Zr2V2MoIr (Cmcm) | DFT (r2SCAN) | average nearest-neighbor distance around Mo (CN = 6): 2.620 angstrom
PdAuSb$_{2}$, (10$\bar{1}$0) thin film, about 15 Å thick | hybrid DFT (HSE06) | work function Φ: 4.68 eV
K$_{2}$PtTe$_{2}$ (C2/m), Te-site Cl, 1 in 14 | r2SCAN+D3(BJ)-ATM (remark: doubtful: it includes the strain energy of another functional's geometry) | substitution energy: -0.06 eV
LaTlI, two-dimensional structure | hybrid DFT (HSE06) | calculated maximum gap around the Fermi energy: 0.705 eV | calculated ε(lowest unoccupied) − ε(highest occupied): 0.705 eV
Mg$_{3}$YLu$_{2}$Ir$_{2}$Au (Amm2) | DFT-PBEsol | D(E) averaged from about 0.4 eV below to about 0.4 eV above E$_{F}$: 0.579 states/eV per atom | energy relative to the composition-weighted average of Mg$_{3}$Y$_{3}$Ir$_{2}$Au and Mg$_{3}$Lu$_{3}$Ir$_{2}$Au in their P$\bar{6}$2m forms: 0.655 meV atom⁻¹
IrGeSe (P2$_{1}$) | hybrid DFT (HSE06) (remark: doubtful: it includes the strain energy of another functional's geometry) | formation enthalpy: -0.55 eV atom⁻¹
Rh$_{5}$Pt$_{7}$ (C2/m), Pt-site Al (next to 6 Pt and 6 Rh), 1 in 21 | PET-MAD-S 1.6 (machine-learned potential) | substitution energy: -2.29 eV
Ti$_{4}$GeSi (P4/mcc) | N12 | D(E) averaged from about 0.4 eV below to about 0.4 eV above E$_{F}$: 0.729 states/eV per atom
(10$\bar{1}$0)-oriented La$_{3}$Pt$_{2}$NiIn$_{3}$ surface (P$\bar{6}$2m), 19.7 Å film | DFT-PBEsol | D(E) averaged from about 0.2 eV below to about 0.2 eV above E$_{F}$: 0.820 states/eV per atom
ScAg2ZnF7 (Imm2), Cd substituting for Zn, 1 in 4 | SevenNet-0 (machine-learned potential) | substitution energy: 0.52 eV
LiSrCuF$_{6}$ (P312), neutral F vacancy, 27-atom cell | TM | net spin magnetic moment per cell: 5.001 Bohr magnetons | largest local magnetic moment (spin contribution): 1.145 Bohr magnetons
niobium digermanide (NbGe$_{2}$) (P6$_{4}$22), neutral Ge vacancy, 27-atom cell | DFT (r2SCAN) | D(E) averaged from about 0.4 eV below to about 0.4 eV above E$_{F}$: 0.363 states/eV per atom